Computed values

According to SevenNet-0 (machine-learned potential), InCsCl3 (#225) has a volume per atom of 35.1 Å3/atom.
At the r2SCAN level, Ca2H2O2ClBr (#156) (lattice parameters set to Pb2H2O2ClBr values) shows a static relative permittivity of 9.7.
According to PET-OMat-S (machine-learned potential), BiCd6Ca3Sb2 (#12) has a shear modulus (VRH average) of 17.06 GPa, a Young's modulus (Voigt–Reuss–Hill average) of 44.73 GPa, a VRH Poisson's ratio of 0.311, a polycrystalline P-wave velocity of 3.074 km s⁻¹, an aggregate shear-wave velocity V_S of 1.611 km s⁻¹ and a Debye characteristic temperature from elastic data of 180.5 K.
According to rVV10, Sn2P2Te5 (#164) (lattice parameters set to Ge2P2Te5 values) (remark: without LO-TO splitting) has a highest phonon wavenumber at q = 0 (without LO–TO splitting) of 237 cm^-1.
According to AM05, Au2MoTa (#65) (remark: doubtful: it includes the strain energy of another functional's geometry) has a ΔE_f of 0.08 eV/atom.
According to PBEsol, AuInAg (R-3m) has a ΔE_f of -0.05 eV/atom.
According to PBEsol, ordered Hf0.5Zr0.5O2 (#13) has a volume per atom of 14.0 Å3/atom.
At the mBEEF level, ZnSiN2 (R-3m) shows a harmonic average of the effective mass of holes over crystal directions of 0.666 m_0.
According to r2SCAN, zinc-blende MgTe (-2% [110] uniaxial strain) has a lowest q = 0 optical phonon frequency ν_opt (minus sign if imaginary) of 239.7 cm^-1, an average lattice thermal conductivity at 300 K of 17.72 W/(m·K) and a directionally averaged lattice thermal conductivity at 300 K without isotope scattering of 18.71 W/(m·K).
According to r2SCAN, Zn2MgSr (#160) has an a of 4.453 angstrom, a c-axis length of 17.74 angstrom, a density ρ of 3.968 g/cm^3 and a mean nearest-neighbor separation of 2.825 angstrom.
At the PET-MAD-S 1.6+D3(BJ) (machine-learned potential) level, GaKSi (#194) (remark: without LO-TO splitting) shows a highest phonon wavenumber at q = 0 (without LO–TO splitting) of 375 cm^-1.
At the PET-OMAD-S+D3(BJ) (machine-learned potential) level, GaBrI2 (#8) (remark: without LO-TO splitting) shows a highest phonon wavenumber at q = 0 (without LO–TO splitting) of 290 cm^-1.